Simulation summary

bare Cu(111) following chlorine adsorption, 9.1 × 10¹⁴ cm⁻² Cl added, surface unit cell of 0.66 nm²
functional: r2SCAN+rVV10
remark: from a provisional projection
mean Cl-Cu ICOHP (added Cl bonded to 3 Cu, in an fcc hollow): -1.27 eV
mean Cl-Cu bond order ICOBI (added Cl bonded to 3 Cu, in an fcc hollow): 0.17